Calculated properties

Crystal  Symmetry  Method  Remark  Result
chromium palladium silicide (Cr2Pd8Si)  Immm, orthorhombic  r2SCAN  -  nearest neighbours (Pd–Si) 2.31 Å; nearest neighbours (Cr–Pd) 2.69 Å; nearest neighbours (Pd–Pd) 2.70 Å
potassium beryllium manganese telluride (KBeMnTe3)  Cmcm, orthorhombic  r²SCAN+rVV10  -  nearest neighbours (Be–Te) 2.44 Å; nearest neighbours (Mn–Te) 2.81 Å; nearest neighbours (K–Te) 3.51 Å
HfTaC2  P4/mmm  r2SCAN  -  nearest neighbours (Hf–C) 2.26 Å; nearest neighbours (Ta–C) 2.26 Å
Ti2Ir2Cu2GaAl  P-4m2, tetragonal  r2SCAN  -  nearest neighbours (Ir–Al) 2.61 Å; nearest neighbours (Ti–Ir) 2.61 Å; nearest neighbours (Ti–Cu) 2.62 Å; nearest neighbours (Cu–Ga) 2.63 Å
erbium americium sulfide (Er3AmS6)  P21/m, monoclinic  r2SCAN  -  nearest neighbours (Er–S) 2.63 Å; nearest neighbours (Am–S) 2.85 Å
barium zinc zirconium selenide (Ba2ZnZrSe5)  Cmc21, orthorhombic  r²SCAN+rVV10  -  nearest neighbours (Zn–Se) 2.37 Å; nearest neighbours (Zr–Se) 2.61 Å; nearest neighbours (Ba–Se) 3.16 Å
C14H18N2OS  P-1  r²SCAN+rVV10  -  nearest neighbours (H–N) 1.03 Å; nearest neighbours (C–H) 1.08 Å; nearest neighbours (C–N) 1.33 Å; nearest neighbours (C–C) 1.34 Å; nearest neighbours (C–O) 1.35 Å; nearest neighbours (C–S) 1.70 Å
Ra4CaCu2O6(CO3)  Amm2, orthorhombic  r2SCAN  Its Cu is formally divalent, but has no moment here. Opposed spins weren't tried, and may lie lower and have a far wider gap, so this state and its values may be false  nearest neighbours (C–O) 1.29 Å; nearest neighbours (Cu–O) 1.81 Å; nearest neighbours (Ca–O) 2.26 Å; nearest neighbours (Ra–O) 2.83 Å